α-cristobalite SiO2(101) with 4.9 F per nm², etch step F2(g) → 2 F (near the surface, with no covalent bond to it), with none of the surface's bonds parted, where F isn't free, but shares its unpaired electron with O, 2.0 Å away (the first reaction of F2 near the Si-O back bond of (*O)SiF3; once the site has reacted with 2 HF), 1.63 nm² cell; rev-vdW-DF2//r2SCAN+rVV10 (remark: not checked against measurements); energy of adsorption before the reaction step (negative if bound): -0.10 eV
H/Si(100)-(2×1) with H-Si-Si-H dimers, etch step (*Si)2(*SiH)SiBr + HF(g) → (*Si)2SiBrF + *SiH2 (HF breaking the Si-Si dimer bond), computational cell spanning 1.18 nm² in the surface plane; rev-vdW-DF2//r2SCAN+rVV10 (remark: not checked against measurements); energy change on adsorption of the intact reactant (negative if bound): -0.32 eV; reaction energy ΔE_r (product relative to isolated reactants): -1.07 eV